First-principles data

[MACE-MPA-0 (machine-learned potential)] YHfIrZn in F-43m, #216: shear modulus (Hill average) = 20.71 GPa, Young's modulus (Hill average) = 58.71 GPa, elastic constant C11 = 155.8 GPa, elastic constant C12 = 99.74 GPa, elastic constant C44 = 16.88 GPa, Poisson's ratio (Hill average) = 0.417
[PET-OMAD-S (machine-learned potential)] Mg4IrRhSn2 in P-6m2: shear modulus (Hill average) = 39.03 GPa, Young's modulus (Hill average) = 102.7 GPa, elastic constant C11 = 175.5 GPa, elastic constant C12 = 107.6 GPa, elastic constant C13 = 39.69 GPa, elastic constant C33 = 138.7 GPa
[PET-OMat-S (machine-learned potential)] B6AlP5As2 in R3m, #160: shear modulus (Hill average) = 87.99 GPa, Young's modulus (Hill average) = 214.1 GPa, elastic constant C11 = 248.2 GPa, elastic constant C12 = 37.60 GPa, elastic constant C13 = 70.61 GPa, elastic constant C33 = 288.1 GPa
[PET-OMAD-S (machine-learned potential)] PtAl6Ge2 in P-62m, #189: shear modulus (Hill average) = 40.95 GPa, Young's modulus (Hill average) = 107.0 GPa, elastic constant C11 = 159.4 GPa, elastic constant C12 = 81.91 GPa, elastic constant C13 = 51.61 GPa, elastic constant C33 = 145.6 GPa
[MACE-MPA-0 (machine-learned potential)] MgYLa2O in P4/mmm: shear modulus (Hill average) = 31.00 GPa, Young's modulus (Hill average) = 78.04 GPa, elastic constant C11 = 86.84 GPa, elastic constant C12 = 21.13 GPa, elastic constant C13 = 44.88 GPa, elastic constant C33 = 101.3 GPa
[PET-OMat-S+D3(BJ) (machine-learned potential)] Bi2S2Se in R-3m, #166: shear modulus (Hill average) = 18.91 GPa, Young's modulus (Hill average) = 48.50 GPa, elastic constant C11 = 80.37 GPa, elastic constant C12 = 28.24 GPa, elastic constant C13 = 22.09 GPa, elastic constant C33 = 44.37 GPa
[MACE-MPA-0 (machine-learned potential)] LaHf2Cd3In6 in C2/m: shear modulus (Hill average) = 33.03 GPa, Young's modulus (Hill average) = 84.09 GPa, Poisson's ratio (Hill average) = 0.273, longitudinal speed of sound in a polycrystal = 3.439 km/s, transverse speed of sound in a polycrystal = 1.922 km/s, elastic Debye temperature = 222.2 K
[SevenNet-0 (machine-learned potential)] La5In in P4/mmm, #123 (remark: doubtful: it relaxed to a cell whose proportions differ from the given one's by over 8%): shear modulus (Hill average) = 3.36 GPa, Young's modulus (Hill average) = 9.72 GPa, elastic constant C11 = 35.83 GPa, elastic constant C12 = 31.47 GPa, elastic constant C13 = 30.30 GPa, elastic constant C33 = 30.90 GPa
[DFT-PBEsol] Ga4Al2As5Sb in P3m1, #156: shear modulus (Hill average) = 36.64 GPa, Young's modulus (Hill average) = 92.51 GPa, elastic constant C11 = 117.2 GPa, elastic constant C12 = 44.11 GPa, elastic constant C13 = 30.17 GPa, elastic constant C33 = 141.2 GPa
[SevenNet-0 (machine-learned potential)] LaAuAl in P-62m, #189: shear modulus (Hill average) = 13.86 GPa, Young's modulus (Hill average) = 39.12 GPa, elastic constant C11 = 83.42 GPa, elastic constant C12 = 58.58 GPa, elastic constant C13 = 72.93 GPa, elastic constant C33 = 112.5 GPa
[DFT-PBEsol] InGa3AsBi3 in Amm2, #38: shear modulus (Hill average) = 18.88 GPa, Young's modulus (Hill average) = 49.59 GPa, Poisson's ratio (Hill average) = 0.314, longitudinal speed of sound in a polycrystal = 3.169 km/s, transverse speed of sound in a polycrystal = 1.652 km/s, elastic Debye temperature = 175.6 K
[MACE-MPA-0 (machine-learned potential)] Ba2AlAu in Amm2: shear modulus (Hill average) = 7.64 GPa, Young's modulus (Hill average) = 20.65 GPa, Poisson's ratio (Hill average) = 0.352, longitudinal speed of sound in a polycrystal = 2.405 km/s, transverse speed of sound in a polycrystal = 1.150 km/s, elastic Debye temperature = 116.8 K